Calculated properties

HSE06 run on Ga₄GeSb₂Te (#121) finished: calculated direct band gap = 0.83 eV
r2SCANh run on Al₂ZnGeN₄ (#121) (remark: without LO-TO splitting) finished: highest phonon wavenumber at q = 0 (without LO–TO splitting) = 762 cm⁻¹
isotropic Eliashberg theory in r2SCAN run on BaAgGe (barium silver germanide) (#44) finished: isotropic Eliashberg T_c (r2SCAN, SOC-corrected where applicable) = 0.0 K
PBEsol, with HSE06's band energies run on Ca₂GeSe₂S₂ (#40) finished: share of electron resistivity from LA and TA phonon scattering (nearest 5%) = 5 %, τ_m (electrons) = 14 fs, μ_e (best axis, full e–ph matrix elements) = 54 cm²/(V s), thermopower magnitude at an electron density of 10¹⁸ cm⁻³ from the same model = 370 uV/K, m*_DOS (electrons, HSE06 bands) = 0.48 m_0, acoustic-phonon share of the inverse hole mobility 1/μ_h (nearest 5%) = 5 %